Simulation summary

trigonal Na2PtF6 [P-3m1]
functional: DFT (PBEsol)
remark: doubtful: the cell is unstable against strain in DFT
elastic constant C11: 77.52 GPa
elastic constant C12: 30.00 GPa
elastic constant C13: 22.62 GPa
elastic constant C33: 44.43 GPa
elastic constant C44: -8.64 GPa

rhombohedral Rb3VSeTe3 [R3m]
functional: PET-OMat-S (machine-learned potential)
formation energy: -0.82 eV per atom

TiMoPt4Ag2 [P-4m2]
functional: HSE06 hybrid DFT
formation energy: -0.22 eV per atom

trigonal Ga2PAs [P-3m1]
functional: PBEsol+D3(BJ)
remark: doubtful: it includes the strain energy of another functional's geometry
formation energy: -0.05 eV per atom